First-principles data

Mo$_4$Al$_2$CO (P$\bar{3}$m1)
functional: MACE-MPA-0 (machine-learned potential)
softest optical mode frequency at q = 0 (negative if unstable): -299.4 1/cm

Li$_3$Ag$_5$O$_4$ (C2/m)
functional: GGA-PBEsol
softest optical mode frequency at q = 0 (negative if unstable): -189.2 1/cm

OsFeSb$_3$As (Pm)
functional: SevenNet-l3i5 (machine-learned potential)
softest optical mode frequency at q = 0 (negative if unstable): 69.62 1/cm

WMo (Cmme), pressure: 12 GPa
functional: r2SCAN meta-GGA
softest optical mode frequency at q = 0 (negative if unstable): 109.8 1/cm

InTe (indium(II) telluride) (C2/m)
functional: SevenNet-0+D3(BJ) (machine-learned potential)
remark: doubtful: it relaxed to a cell whose proportions differ from the given one's by over 8%
softest optical mode frequency at q = 0 (negative if unstable): 23.56 1/cm

PbZnZr$_2$O$_6$ (P4/mmm)
functional: MACE-MPA-0 (machine-learned potential)
softest optical mode frequency at q = 0 (negative if unstable): -241.1 1/cm

LuBiAl2O6 (P4/mmm)
functional: SevenNet-0 (machine-learned potential)
softest optical mode frequency at q = 0 (negative if unstable): -240.9 1/cm

HfNb$_4$C$_2$N$_3$ (R3m)
functional: PET-OMat-S (machine-learned potential)
softest optical mode frequency at q = 0 (negative if unstable): 81.80 1/cm

CuAu-type NaBi, pressure: 1 GPa
functional: GGA-PBE
softest optical mode frequency at q = 0 (negative if unstable): 109.7 1/cm

Cr$_2$MoO$_9$ (P$\bar{3}$m1)
functional: MACE-MPA-0 (machine-learned potential)
softest optical mode frequency at q = 0 (negative if unstable): -465.2 1/cm

Tl$_2$SnPbI$_6$ (P4/mmm)
functional: PET-MAD-S 1.6 (machine-learned potential)
softest optical mode frequency at q = 0 (negative if unstable): -41.03 1/cm

Cu$_3$IBr$_2$ (P$\bar{3}$m1)
functional: DFT-LDA
softest optical mode frequency at q = 0 (negative if unstable): -37.32 1/cm

BaMg$_2$Bi$_2$ (P$\bar{3}$m1), +3% (0001) biaxial strain
functional: PET-OMAD-S+D3(BJ) (machine-learned potential)
softest optical mode frequency at q = 0 (negative if unstable): 52.20 1/cm

ScInN$_2$ (R$\bar{3}$m), +2% biaxial strain parallel to (0001), zero out-of-plane strain
functional: GGA-PBEsol
softest optical mode frequency at q = 0 (negative if unstable): 119.3 1/cm

CsCl-type ScRu, uniaxial strain ε = -3.6% along [001]
functional: GGA-PBEsol
softest optical mode frequency at q = 0 (negative if unstable): 223.4 1/cm

Li$_4$CS$_6$O (P31m)
functional: MACE-MPA-0 (machine-learned potential)
softest optical mode frequency at q = 0 (negative if unstable): 76.98 1/cm